Formula, Space group, Method, Remark, Enthalpy of formation [eV/atom]
NbWO5, "I4mm, no. 107", r2SCAN, -, -2.39
Pb3Mo2O7, "I4/mmm, no. 139", PBE, doubtful: it includes the strain energy of another functional's geometry, -1.44